{"formula": "O-vacancy defect near the interface of an amorphous La2O3 film on amorphous SiO2", "case": "0.5 Å into the amorphous La2O3 from interface 1, total charge 0, reaction: the O vacancy + H2 → 2 H on its cations", "xc": "HISS + transition-state theory with a kT/h prefactor", "remark": "one path at one site in one model; not checked against measurements", "log10 of the zero-point-energy-corrected forward reaction frequency in Hz (s⁻¹) at 125 °C": 10.6, "log10 of the zero-point-energy-corrected forward reaction frequency in Hz (s⁻¹) at 400 °C": 11.8, "log10 of the backward rate constant in s⁻¹, including ZPE correction, at 125 °C": -2.3, "log10 of the backward rate constant in s⁻¹, including ZPE correction, at 400 °C": 4.2}